Calculated properties

lead fluoride sulfate (Pb2(SO4)F2) (C2/c, No. 15), electron self-trapping
functional: r²SCAN
trapping energy: 0.77 eV
level depth from the CBM (E_CBM − E): 2.42 eV
lattice distortion energy: 1.65 eV

CuMg2GaS4 (I-42m, No. 121), electron self-trapping
functional: r²SCAN
remark: no self-trapped carrier was found
trapping energy: 0.00 eV

MgCdSi2P4 (I-4, No. 82), self-trapped hole (STH)
functional: r²SCAN
remark: no self-trapped carrier was found
trapping energy: 0.00 eV

AgCuHgSiSe4 (I-4, No. 82), electron self-trapping
functional: r²SCAN
remark: no self-trapped carrier was found
trapping energy: 0.00 eV

LiInMo3O8 (P3m1, No. 156), electron self-trapping
functional: r²SCAN
trapping energy: 0.31 eV
level depth from the CBM (E_CBM − E): 0.77 eV
lattice distortion energy: 0.46 eV
barrier height for site-to-site hopping: 0.11 eV

Sb2F7 (P21/m, No. 11), electron self-trapping
functional: r2SCAN+rVV10
trapping energy: 1.79 eV
level depth from the CBM (E_CBM − E): 3.64 eV
lattice distortion energy: 1.85 eV
barrier height for site-to-site hopping: 0.64 eV

Ca5P8 (C2/m, No. 12), electron self-trapping
functional: r²SCAN
remark: no self-trapped carrier was found
trapping energy: 0.00 eV

Ca2Bi2Se5 (P-3m1, No. 164), self-trapped hole (STH)
functional: r2SCAN+rVV10
remark: no self-trapped carrier was found
trapping energy: 0.00 eV

lead hydroxide chloride (Pb(OH)Cl) (C2/m, No. 12), electron self-trapping
functional: r2SCAN+rVV10
remark: no self-trapped carrier was found
trapping energy: 0.00 eV

C21H14BrClN2 (P-1, No. 2), self-trapped hole (STH)
functional: r2SCAN+rVV10
trapping energy: 0.10 eV
level energy relative to the VBM (E − E_VBM): 0.26 eV
lattice distortion energy: 0.16 eV

α-beryllium dichloride (Ibam, No. 72), self-trapped hole (STH)
functional: r2SCAN+rVV10
trapping energy: 0.55 eV
level energy relative to the VBM (E − E_VBM): 1.93 eV
lattice distortion energy: 1.38 eV

Ba3Zr2O7 (I4/mmm, No. 139), electron self-trapping
functional: r²SCAN
remark: no self-trapped carrier was found
trapping energy: 0.00 eV

HgCd2Se3 (Cc, No. 9), self-trapped hole (STH)
functional: r2SCAN+rVV10
remark: no self-trapped carrier was found
trapping energy: 0.00 eV

gamma-Y2Si2O7 (P21/c), self-trapped electron
functional: r²SCAN
trapping energy: 0.07 eV
level depth from the CBM (E_CBM − E): 1.38 eV
lattice distortion energy: 1.31 eV
barrier height for site-to-site hopping: 0.07 eV

C15H13ClN2O2S (P-1), self-trapped electron
functional: r2SCAN+rVV10
remark: the carrier may be free
trapping energy: 0.11 eV
level depth from the CBM (E_CBM − E): 0.37 eV
lattice distortion energy: 0.26 eV

Mg2ZnSe2S (Cmc21, No. 36), electron self-trapping
functional: r²SCAN
remark: no self-trapped carrier was found
trapping energy: 0.00 eV

CsTmS2 (R-3m, No. 166), self-trapped hole (STH)
functional: r2SCAN+rVV10
remark: no self-trapped carrier was found
trapping energy: 0.00 eV

hafnium(IV) iodide (HfI4) (C2/c, No. 15), self-trapped hole (STH)
functional: r2SCAN+rVV10
trapping energy: 0.23 eV
level energy relative to the VBM (E − E_VBM): 1.09 eV
lattice distortion energy: 0.86 eV

Sn(PF6)F (P1), self-trapped hole
functional: r2SCAN+rVV10
trapping energy: 1.52 eV
level energy relative to the VBM (E − E_VBM): 3.73 eV
lattice distortion energy: 2.21 eV
barrier height for site-to-site hopping: 0.78 eV

Ru3Al2Si3 (P-1, No. 2), self-trapped hole (STH)
functional: r²SCAN
remark: no self-trapped carrier was found
trapping energy: 0.00 eV

SnS2 (R-3m), self-trapped hole
functional: r2SCAN+rVV10
remark: no self-trapped carrier was found
trapping energy: 0.00 eV

zinc tetraphosphide (ZnP4) (P41212, No. 92), electron self-trapping
functional: r²SCAN
remark: no self-trapped carrier was found
trapping energy: 0.00 eV

ferroelectric LN, self-trapped hole (STH)
functional: r²SCAN
trapping energy: 0.73 eV
level energy relative to the VBM (E − E_VBM): 2.11 eV
lattice distortion energy: 1.38 eV
barrier height for site-to-site hopping: 0.21 eV

MgHg2S3 (Cmc21, No. 36), electron self-trapping
functional: r2SCAN+rVV10
remark: no self-trapped carrier was found
trapping energy: 0.00 eV